Calculated properties

potassium hexachloromolybdate(IV) (K₂MoCl₆) (space group C2/m) / r2SCAN+U+rVV10 / E_f -1.67 eV/atom; vs experiment: K2MoCl6 (Fm-3m): formation enthalpy -1475 kJ/mol (single crystal, 298 K)
Cs2Sr2BiAs (space group P4mm) / r2SCAN+rVV10 / volume 44.7 A^3/atom
Cs₂KP (space group Pmmn) / r2SCAN+rVV10 / ρ 3.71 g/cm³ / energy relative to competing phases 71 meV/atom / E_coh per atom 1.80 eV/atom
LiLa(CN2)2 (space group P21/m) / DFT-r2SCAN / computed band gap 3.67 eV
Zn₂MnWO₆ (space group R3) / r2SCAN+U / ρ 7.05 g/cm³ / energy relative to competing phases 91 meV/atom
barium pyrosulfate (BaS₂O₇) (space group C2) / DFT-HSE06 / computed band gap 7.03 eV
Mg₃Au (space group Pm-3m) / DFT-r2SCAN / ρ 5.75 g/cm³ / E_coh per atom 2.46 eV/atom / DOS at EF 0.295 per eV per atom
KCu₂VS₄ (space group Ama2) / DFT-HSE06 / computed band gap 2.08 eV